First-principles data

DFT (PBEsol) predicts that cubic BAs has a formation enthalpy of 0.0 eV/atom. r2SCAN meta-GGA gives the Ga2Ti2O7 (010) surface [P21/c] (4.9 Å thick film) an electron affinity of 4.1 eV. r2SCAN-L gives AgCuNiSn [Ama2] a N(E) within ~0.4 eV of EF of 0.429 states/eV per atom. BLYP+D3 gives Na3LuCl6 [R-3] (remark: doubtful) an effective mass of electrons of 2.09 m_0. HISS gives the FeCoAl2 (110) surface [Fm-3m] (4.0 Å thick film) (remark: doubtful: it includes the strain energy of another functional's geometry) an E_surf of 1.1 J m⁻². AM05 predicts that a (11-20) slab of ordered ZrZnGa0.5Al0.5 (approximately 8 Å thick, with In on the outermost Al sites) has a N(E) within ~0.2 eV of EF of 0.618 states/eV per atom. DFT (PBEsol) gives the (110) surface of PbHfO3 [C2/m] (14.9 Å film) an ionisation energy of 4.9 eV. BLYP gives the (11-20) surface of AlSnS2 [R-3m] (5.2 Å film) a vacuum work function of 4.8 eV. r2SCAN meta-GGA gives a neutral nitrogen vacancy in Zr4N [Pm-3m] (simulation box of 40 atoms) a N(E) within ~0.4 eV of EF of 0.852 states/eV per atom. SevenNet-0 (machine-learned potential) gives a neutral nickel-on-iridium antisite defect (next to 9 Ir and 3 Ni) in Ir3Ni [P-6m2] (in the iridium-rich limit, using a cell of 36 atoms) a formation enthalpy of 0.0 eV. mBEEF gives the (0001) surface of Sc4Ir3 [R-3m] (21.9 Å film) (remark: doubtful: it includes the strain energy of another functional's geometry) an E_surf of 1.1 J m⁻². r2SCAN+D3(BJ) gives a sheet of Sn2Mo2S5Se3 [Cm] (1 layer) a cleavage energy Ecl of 0.4 J m⁻². HSE06 hybrid DFT predicts that Te substituting for Se (3-fold site) in Mo3Se4 [R-3] (3.12% Te) (remark: doubtful: the result may have an error that comes from the set-up or the analysis) has a calculated maximum bandgap in the neighbourhood of the Fermi energy of 0.220 eV. Measurements on undoped Mo3Se4 (Chevrel phase, R-3) find a band gap of 0 eV (a metal, no gap). DFT (PBEsol) predicts that the (100) surface of YRuO3 [Pnma] (11.6 Å film) has a N(E) within ~0.2 eV of EF of 0.610 states/eV per atom and a highest spin magnetic moment among all atomic sites of 0.000 Bohr magnetons. optB88-vdW gives iodine substituting for bromine in Cs2GeCl5Br [I4mm] (site fraction 1/4) a calculated maximum bandgap in the neighbourhood of the Fermi energy of 2.946 eV and a calculated E_gap (HOMO-LUMO) of 1.372 eV. HSE06 hybrid DFT gives S substituting for O (site 1 of 3) in MgLa2HfO6 [P21/c] (1 in 24) (remark: doubtful: two programs disagree under PBEsol) a substitution energy of 3.9 eV.